{"formula": "amorphous InGaZnO4 with a low mass density of 5.53 g cm⁻³", "case": "Ga atom (bonded to 4 O at 1.84 to 1.88 Å), melt-quench model no. 6, without defects", "xc": "r2SCAN with semicore states", "remark": "such values missed their lab check; a learned potential made the glass", "nuclear quadrupole coupling constant C_Q of ⁷¹Ga [MHz]": -14.8}
{"formula": "amorphous In-Ga-Zn oxide (In:Ga:Zn = 4:2:3)", "case": "Ga atom (bonded to 4 O at 1.83 to 1.89 Å), defect-free, quenched sample 2", "xc": "LAK on r2SCAN geometries", "remark": "such values missed their lab check; a learned potential made the glass", "nuclear quadrupole coupling constant C_Q of ⁷¹Ga [MHz]": -15.5}